DFT results

Within r²SCAN+rVV10, the reaction In-O-H* + SiCl4 → In-O-SiCl3* + HCl (next cycle's ligand exchange; following O-H* + InMe3 → O-InMe2* + CH4 and then O-InMe2* + H2O → O-InMe(OH)* + CH4 and then O-InMe(OH)* + H2O → O-In(OH)2* + CH4; the grafted In is bonded to one O and one OH of the surface) on α-cristobalite SiO2(101) surface with 4.9 single silanol groups/nm² (lateral cell size 1.63 nm²) (remark: the starting surface has a lower form) is found to have a ZPE correction to E_ads (before reaction) of 0.02 eV.
Within r²SCAN+rVV10, the ligand transfer F* + SnCl2 → Cl* + SnFCl, which hands Cl to a top Li atom (originally bonded to 5 F) on LiF (100) (A = 1.18 nm² per surface cell) is found to have a zero-point energy correction to the pre-reaction adsorption energy of 0 eV.
The etch step *AlCl2 + Cl2(g) → *AlCl2-Cl + Cl (on 1 Al and 1 N), where Cl is shared with Al (Cl2 splitting its Cl-Cl bond; once the site has reacted with 2 Cl2) on clean AlN(10-10) slab (A = 0.93 nm² per surface cell) was studied in r²SCAN+rVV10, where its zero-point energy correction to the pre-reaction adsorption energy equals 0.03 eV.